When NaCa2Se (space group P4/nmm) is calculated with r²SCAN, the density is 2.26 g/cm³, the energy above competing phases is 44 meV/atom, the cohesive energy is 3.06 eV/atom and the states at Fermi level is 0.42 per eV per atom.
We ran r²SCAN on LiBC2O6 (space group I-42d) and found that its density is 2.30 g/cm³, its energy above competing phases is 172 meV/atom and its cohesive energy is 5.67 eV/atom.
When LaBiZnO4 (space group P21/c) is calculated with r²SCAN+rVV10, the density is 7.77 g/cm³, the energy above competing phases is 60 meV/atom and the cohesive energy is 5.10 eV/atom.
When Co2NiCu3As3 (space group P4/nmm) is calculated with r²SCAN+rVV10, the density is 8.46 g/cm³, the energy above competing phases is 96 meV/atom, the cohesive energy is 4.13 eV/atom and the states at Fermi level is 0.58 per eV per atom.
We ran r²SCAN on Sc2ZrO5 (space group P2_1/c) and found that its density is 4.62 g/cm³ and its cohesive energy is 7.27 eV/atom.
We ran r²SCAN+U+rVV10 on CoSbO3 (space group R-3) and found that its density is 5.81 g/cm³ and its energy above competing phases is 48 meV/atom.
We ran r²SCAN on InZr2TiN5 (space group P6_3/mmc) and found that its density is 5.62 g/cm³, its energy above competing phases is 209 meV/atom, its cohesive energy is 5.90 eV/atom and its states at Fermi level is 0.12 per eV per atom.
When Nb2SeO6 (space group P2_1) is calculated with r²SCAN+rVV10, the density is 4.79 g/cm³, the energy above competing phases is 24 meV/atom and the cohesive energy is 6.09 eV/atom.
When ZrNb2O7 (space group C2/c) is calculated with r²SCAN, the density is 5.21 g/cm³, the energy above competing phases is 18 meV/atom and the cohesive energy is 6.97 eV/atom.
We ran r²SCAN on MgRu (space group P2_1) and found that its density is 6.57 g/cm³, its energy above competing phases is 47 meV/atom, its cohesive energy is 4.07 eV/atom and its states at Fermi level is 0.55 per eV per atom.
Measurements on NbO2F (cubic, Pm-3m) find a density of 4 g/cm³ (298 K). When NbO2F (space group R-3m) is calculated with r²SCAN, the density is 3.35 g/cm³, the energy above competing phases is 144 meV/atom and the cohesive energy is 6.20 eV/atom.
We ran r²SCAN+rVV10 on Ga4Sn5O16 (space group C2/m) (NSP calculation) and found that its density is 6.45 g/cm³ and its cohesive energy is 4.98 eV/atom.
When MgScAlHfO6 (space group R3) is calculated with r²SCAN, the density is 5.79 g/cm³, the energy above competing phases is 69 meV/atom and the cohesive energy is 6.75 eV/atom.
When ScInSb2 (space group Pm) (NSP calculation) is calculated with r²SCAN+rVV10, the density is 5.67 g/cm³, the cohesive energy is 3.70 eV/atom and the states at Fermi level is 0.173 per eV per atom.
We ran r²SCAN on B3NO6 (space group P1) and found that its density is 1.91 g/cm³, its energy above competing phases is 56 meV/atom and its cohesive energy is 5.93 eV/atom.
We ran r²SCAN on NbCu2 (space group I4/mmm) and found that its density is 8.90 g/cm³, its cohesive energy is 4.67 eV/atom and its states at Fermi level is 0.748 per eV per atom.